| compound | case | method | remark | result |
|---|---|---|---|---|
| interstitial W solute atom in hydrogenated amorphous silicon carbonitride SiCN:H (21% H) | charge q = 0, average of all cells | r2SCAN meta-GGA | the glass is a bond-switching model; the guest binds to a flaw of the glass in some cells | Bader charge of W (at the start of migration) 0.76 e; net spin moment (at the start of migration) 1 μB; distance from W to its nearest atom (at the start of migration) 1.82 Å; strain energy of the glass (at the start of migration) 5.22 eV |
| hydroxylated wurtzite ZnO(10-10), with 3.0 terminal OH, 3.0 bridging OH and 3.0 H2O per nm² | W atom (in F5W; bonded to 5 F, and to O of the surface) of the adsorbed product of the step O-H* + WF6 → O-WF5* + HF, coverage 0.75 per nm² | r²SCAN on r²SCAN+rVV10 geometries | the product may have lower forms | Bader charge of W (ground state) 3.31 e |
| bare W(110) slab | surface W atom (bonded to H and 10 W; level with the adsorbate-free surface's top heavy atom; one of 2 alike) beside the adsorbed product of the step B2H6 → H* + B2H5* (B2H6 dissociates at its B-H bond), areal coverage of 0.88 per square nanometer | r²SCAN on r²SCAN+rVV10 geometries | the product may have lower forms | Bader charge of W (ground state) 0.13 e; Bader charge of W (with the core hole, counting its charge) -0.45 e; range of the initial-state W 4f7/2 shifts over the like atoms (highest less lowest) 0.07 eV |
| bare Co(0001) slab | W atom (bonded to 5 Cl, and to 4 Co of the surface) of intact adsorbed WCl5, areal coverage of 1.19 per square nanometer | r²SCAN on r²SCAN+rVV10 geometries | - | Bader charge of W (ground state) 1.57 e; local spin moment of W (ground state) -1.44 μB |